DFT results

crystal & symmetry & theory & ΔE_f [eV per atom] \\
\hline
Cs₂MgCdAs₂ & P4̄m2 & DFT (PBEsol) & -0.57 \\